First-principles data

rhombohedral ZnPbS₂ [No. 166] by PET-OMat-S (machine-learned potential) -> shear modulus (Hill average) 9.68 GPa, Young's modulus (Hill average) 27.63 GPa, elastic constant C11 76.21 GPa, elastic constant C12 60.15 GPa, elastic constant C13 46.68 GPa, elastic constant C33 110.1 GPa
trigonal ZnCdMgS₃ [No. 156] by MACE-MPA-0 (machine-learned potential) -> shear modulus (Hill average) 19.99 GPa, Young's modulus (Hill average) 53.69 GPa, elastic constant C11 88.65 GPa, elastic constant C12 42.06 GPa, elastic constant C13 37.10 GPa, elastic constant C33 102.9 GPa
MgCdHg2Se4 [I-42m] by PET-OMAD-S+D3(BJ) (machine-learned potential) -> shear modulus (Hill average) 12.90 GPa, Young's modulus (Hill average) 35.82 GPa, elastic constant C11 63.48 GPa, elastic constant C12 50.14 GPa, elastic constant C13 48.88 GPa, elastic constant C33 61.06 GPa
trigonal BiMgKBr₆ [No. 149] by PBEsol -> shear modulus (Hill average) 5.47 GPa, Young's modulus (Hill average) 14.42 GPa, elastic constant C11 29.65 GPa, elastic constant C12 16.03 GPa, elastic constant C13 9.28 GPa